First-principles data

Crystal & Case & Functional & Remark & Isotropic ⁶⁷Zn hyperfine coupling [MHz] & Principal ⁶⁷Zn hyperfine value (smallest in size) [MHz] & Principal ⁶⁷Zn hyperfine value (middle in size) [MHz] & Principal ⁶⁷Zn hyperfine value (largest in size) [MHz] \\
\hline
a-In–Ga–Zn–O with cation ratio In:Ga:Zn = 1:1:4 & Zn atom (neighbours O at 1.95, 1.97, 2.04 and 2.05 Å; nearest metal Zn at 2.84 Å; 6.15 Å from the defect) at an O vacancy holding one H (charge 0; as H on metal; the missing O was bonded to 1 In and 2 Zn; nearest metals Zn at 1.8 Å, Zn at 1.9 Å, In at 2.5 Å, Zn at 2.8 Å and In at 3.0 Å) & r2SCAN & not checked against measurements; a learned potential made the glass; the isotropic part lacks core polarization; this form is never the stable one in HSE06 & 7.6 & 7.0 & 7.1 & 8.7 \\
a-GaZnO (Ga:Zn = 1:5) & Zn atom (neighbours O at 1.89, 1.94, 1.97 and 2.22 Å; nearest metal Zn at 2.92 Å; 6.52 Å from the defect) at an O vacancy holding one H (charge 0; as H on metal; the missing O was bonded to 2 Ga and 1 Zn; nearest metals Ga at 1.7 Å, Zn at 2.0 Å, Ga at 2.9 Å, Zn at 3.0 Å and Zn at 3.3 Å) & HSE06 on r2SCAN geometries & not checked against measurements; a learned potential made the glass; it may ionize in a larger cell; the isotropic part lacks core polarization; this form is never the stable one in HSE06 & 16.2 & 15.6 & 15.9 & 17.0 \\